Simulation summary

monoclinic hafnium(IV) oxide [P21/c, no. 14], defect pair of a Nb substitutional on Hf and a Si substitutional on Hf (NbHf–SiHf), charge 0, spin 1/2, about C1 symmetry, nucleus: Hf with 7 O at 2.06 to 2.24 Å, 3.42 Å from the atom with the most spin by r2SCAN on HSE06 geometries (remark: hardly checked against measurements for such a metal; the isotropic part lacks core polarization) -> isotropic hyperfine coupling constant of ¹⁷⁷Hf 20.0 MHz, ¹⁷⁷Hf dipolar HFC A_dip (A∥ = A_iso + 2A_dip) -0.43 MHz